Simulation summary

PET-MAD-S 1.6 (machine-learned potential) run on MgHfNbC (P2/m), 1 + 1 superlattice finished: isotropic shear modulus μ (Hill approximation) = 60.56 GPa, modulus of elasticity (Hill average) = 151.9 GPa, isotropic Poisson ratio (VRH) = 0.254, aggregate compressional wave velocity VP = 4.926 km s⁻¹, shear sound speed (polycrystalline) = 2.827 km s⁻¹, Debye temperature ΘD from the average sound velocity = 364.6 K